First-principles data

Q: What does PET-MAD-S 1.6 (machine-learned potential) give for PbGe3Si (Imm2) (ε_[010] = -1.5%, uniaxial)?
A: The volume is 25.6 Å³ per atom.

Task: estimate the HSE06 result for Sc2S (I4/mmm).
Answer: computed band gap 0.00 eV

Task: estimate the Stillinger-Weber (force field) result for Cd5HgSe4Te2 (P3m1) (ε_[11-20] = +3%, uniaxial).
Answer: energy relative to the unstrained cell 5.209 meV/atom and uniaxial stress, positive in tension 1.877 GPa

Q: What does r²SCAN+SOC give for LaPdGa (P-6m2)?
A: The formation energy is -0.88 eV per atom.